Crystal & Space group & System & Theory & Surface energy [J/m²] \\
\hline
HfNb8WC8H2(010) slab & Cm & - & r2SCAN & 1.67 \\
Ba2Ga2Se5 & Pbca & (110) surface & r2SCAN+rVV10 & 0.60 \\
ScTaGe(10-10) slab & P-62m & - & r2SCAN & 1.84 \\
Rb2AgVSe4(013) slab & Fddd & - & r2SCAN+rVV10 & 0.28 \\
NbVO5(001) slab & P4/nmm & - & r2SCAN & 0.32 \\
Pa3O(130) slab & Immm & - & r2SCAN & 1.63 \\
Zr2Fe3Ni(210) slab & P-43m & - & r2SCAN & 2.35 \\
Ba2Ga(110) slab & Pnma & - & r2SCAN+rVV10 & 0.56 \\
CaPa2CO4 & R-3m & (11-23) surface & r2SCAN & 1.09 \\
RhIr3Si2(111) slab & P21/m & - & r2SCAN & 2.30 \\
TaAl2Ge(112) slab & I4/mmm & - & r2SCAN & 0.77 \\
Be3Se2S(132) slab & Imm2 & - & r2SCAN+rVV10 & 0.75 \\